DFT results

With PBE+D3, we obtain for ordered AlP<sub>0.5</sub>As<sub>0.5</sub> in R3m (biaxial ε<sub>∥</sub> = -0.5%, (0001) plane) a calculated band gap of 1.35 eV.

Calculations on ordered In<sub>0.5</sub>Ga<sub>0.5</sub>P in P3m1 (biaxial ε<sub>∥</sub> = -1.6%, (0001) plane) with GW (G₀W₀@LDA) yield a calculated band gap of 1.18 eV. In experiments on unstrained In0.5Ga0.5P (alloy, F-43m), the band gap is 1.98 eV.

With LDA, we obtain for W3MoSe8 in Imm2 (+1% biaxial strain in the (001) plane) a calculated band gap of 0.86 eV.

With PBEsol, we obtain for Ge<sub>3</sub>Pt<sub>2</sub> in Pnma (under uniaxial strain of +0.8% in the [001] direction) a calculated band gap of 0.00 eV.

With PBEsol, we obtain for BeHg<sub>2</sub>MgS<sub>4</sub> in P3m1 a calculated band gap of 0.20 eV.

With MS2, we obtain for Ga3PAsSb in P3m1 (on the lattice of Al3PAsSb) a calculated band gap of 0.00 eV.

With HSE06@PBE, we obtain for a two-dimensional structure of BiSbSeTe<sub>2</sub> a calculated band gap of 1.33 eV.

With HSE06@PBE, we obtain for Ge<sub>3</sub>N<sub>4</sub> in I-43d a calculated band gap of 3.34 eV.

Calculations on Br<sub>2</sub>CuO<sub>2</sub>Sr<sub>2</sub> in I4/mmm (under uniaxial strain of +1.5% in the [001] direction) with r²SCAN+D3(BJ) yield a calculated band gap of 0.00 eV.

With HSE06, we obtain for BAlN2 in P-4m2 a calculated band gap of 4.39 eV.

With PBEsol, we obtain for YIn2AlN4 in Pm a calculated band gap of 0.69 eV.

With GLLB-SC, we obtain for tetragonal NaNbO<sub>3</sub> in P4/mbm a calculated band gap of 3.92 eV. Experiment gives NaNbO3 (Pbcm) a band gap of 3.48 eV.